Au2PdIn (001) (P4/mmm), top layer PdIn, then 2 Au | DFT-r2SCAN | work function: 4.4 eV
DyB2C2 (100) (P4/mbm), top layer half a plane of Dy, then B | DFT-r2SCAN | work function: 2.2 eV
HoZrSb (001) (I4/mmm), top layer Ho, then Sb | r2SCAN+rVV10 | work function: 2.6 eV
cuprostibite (Cu2Sb), (001) slab, top layer Sb, then Cu | DFT-r2SCAN | work function: 4.6 eV